Task: estimate the PBE result for SnPtY (P$\bar{6}$2m).
Answer: heat of formation -1.09 eV/atom

Task: estimate the PBE result for RhTa$_5$B$_4$ (P4/mnc).
Answer: heat of formation -0.65 eV/atom